bare TiN(100) versus amorphous SiO2 with 4.1 OH per nm², initial uptake of MoOCl4 after the inhibitor trimethoxy(propyl)silane (100 Pa; a layer with a one-molecule gap in each cell wherever it stays), precursor at 10 Pa | transition-state theory on r2SCAN+rVV10 (no better than guessing on published processes) (remark: this method missed its lab check on sticking probabilities; first steps on ideal surfaces, not a film's selectivity; one patch of a glass that a learned potential made; the slab has a lower form; this approach missed its lab check on selectivity; uptake on TiN(100) may be too high) | orders of magnitude in uptake-rate ratio, TiN(100) over SiO2, at 250 °C 1.2 | orders of magnitude in uptake-rate ratio, TiN(100) over SiO2, at 400 °C 1.8 | orders of magnitude in uptake-rate ratio, TiN(100) over SiO2, at 550 °C 2.3